When orthorhombic Sr₂Si is calculated with derived from the RPA on formation and cohesion (on PBEsol's orbitals), the compound formation energy per strontium atom in the random phase approximation is -0.63 eV.